Compound & Symmetry & Functional & Remark & ΔHf [eV/atom] \\
\hline
Fr2AsOCl5 & I4mm & optB86b-vdW & doubtful: it includes the strain energy of another functional's geometry & -1.38 \\